{"compound": "NpCoGe2", "space_group": "Cmcm", "method": "r2SCAN", "Np-projected spin moment magnitude from a calculation with spin-orbit coupling [Bohr magnetons]": 3.48, "Co-projected spin moment magnitude from a calculation with spin-orbit coupling [Bohr magnetons]": 0.15}
{"compound": "manganese iridium silicide MnIrSi", "space_group": "P-62m, hexagonal", "method": "r2SCAN", "Mn-projected spin moment magnitude from a calculation with spin-orbit coupling [Bohr magnetons]": 3.77, "Ir-projected spin moment magnitude from a calculation with spin-orbit coupling [Bohr magnetons]": 0.20, "total spin magnetic moment with spin-orbit coupling [μB per formula unit]": 3.92}